DFT results

crystal  space group  system  theory  remark  atomic volume [Å3/atom]
Sc2AlGaN4  C2/m  +1.2% biaxial strain in the (001) plane  BLYP  -  11
rhombohedral zinc silicon nitride  R-3m  +0.5% uniaxial strain along [0001]  PBEsol  -  9
orthorhombic InAl3P3Sb  Pmm2  -  AM05  -  24
NiAu  P4/nmm  -  HISS  doubtful: the cell isn't fully relaxed  15